Calculated properties

formula  system  theory  remark  result
O<sub>2</sub>* dissociation to 2 O* on Ir(211) pre-covered with 9.1 O atoms/nm²  slab cell with a surface area of 1.09 nm²  harmonic transition-state theory on optB88-vdW//rev-vdW-DF2  the same calculation in rev-vdW-DF2 missed its lab check on clean surfaces' barriers; the layer rearranges into a higher form than its reference, and a lower one may exist; the layer has a lower arrangement that the search missed; the search may have missed a lower arrangement of the layer  log10 of the forward rate constant in s⁻¹ (200 °C) 11.2; log10 of the forward rate constant in s⁻¹ (300 °C) 11.5; log10 of the forward rate constant in s⁻¹ (400 °C) 11.7; log10 of the backward rate constant in s⁻¹ (300 °C, per site at unit coverages) 0.1
reaction Ru(dmpd)2* → Ru(dmpd)* + dmpd* on Ru(0001) precovered with 1.3 dmpd per nm²  1.59 nm² cell, dmpd: 2,4-dimethylpentadienyl  harmonic transition-state theory on rev-vdW-DF2  this method missed its lab check on clean surfaces' barriers; the saddle is mainly another motion than the bond's breaking; may be too fast, as any rise to the separated fragments isn't counted  log10 of the forward rate constant in s⁻¹ (200 °C) 2.5; log10 of the forward rate constant in s⁻¹ (300 °C) 4.3; log10 of the forward rate constant in s⁻¹ (400 °C) 5.7